Simulation summary

* TaTi3O8 [P2], (010) surface plane, terminated by 2 O, with Ti beneath, from the bulk band edges: HSE06 E_vac − E_VBM 5.0 eV
* FeZnCu4Ge2S8 [Amm2], (102) surface plane, Cu2S2-terminated, with FeGeS2 beneath, from the bulk band edges: HSE06 E_vac − E_VBM 5.8 eV
* ordered ZnSe0.5S0.5 [R3m], (11-20) surface plane, Zn2SeS-terminated, with Zn2SeS beneath, from the bulk band edges: r²SCAN E_vac − E_VBM 6.0 eV
* LaSeF [P63/mmc], (0001) surface, ending in half a plane of Se over LaF, from the bulk band edges: r²SCAN E_vac − E_VBM 6.9 eV